crystal & space group & case & theory & result \\
\hline
In$_4$AlPAs$_4$ & I-4m2, no. 119 & (100)-oriented surface, film thickness 4.2 Å & LDA & theoretical band gap E$_g$ 1.51 eV \\
ZrIr$_2$In & I4/mmm, no. 139 & substitutional Sn impurity at the In site, 1-in-8 replacement & HSE & ΔE$_{sub}$ -0.12 eV \\
Al$_2$B$_4$N$_3$P$_3$ & C222, no. 21 & neutral P vacancy (next to 4 B), 48-atom cell, chemical potentials of the pure elements & r²SCAN & formation enthalpy 2.52 eV \\
Hf3Cu & P4/mmm & - & GGA-PBEsol & density of electronic states g(E) within roughly 0.2 eV on either side of the Fermi level 0.820 states/eV per atom; Fermi velocity averaged over the Fermi surface 2.796 10⁵ m/s; VRH shear modulus G 53.87 GPa; Young's modulus (Voigt–Reuss–Hill average) 141.2 GPa; second-order elastic constant C$_{11}$ 202.6 GPa; second-order elastic constant C$_{12}$ 67.41 GPa \\